We ran optB88-vdW on V_Si⁰ (next to 4 Mo, 1 Nb and 5 Si) in tetragonal Mo₂NbSi₈W (I4/mmm, tetragonal) (24-atom cell) and found that its mean density of states in a window of roughly ±0.4 eV centred on E_F is 0.393 states/eV per atom.